Simulation summary

crystal; system; method; remark; r(Mo-H) [Å]; length of the shortest molybdenum–oxygen bond [Å]; largest bonded Mo–O distance [Å]; shortest Mo-Mo bond distance [Å]; longest Mo–Mo bond [Å]
Mo(110), with half a layer of O in threefold hollows (2×1); "surface Mo atom (bonded to H, 2 O and 10 Mo; 1.1 Å below the adsorbate-free surface's top heavy atom) beside reacted SiH2(NEt2)2 (split into C8H21N2Si (on O) and H (on Mo)), coverage 0.55 per nm²"; r2SCAN+rVV10; other products may be lower; 2.00; 2.04; 2.21; 2.64; 3.19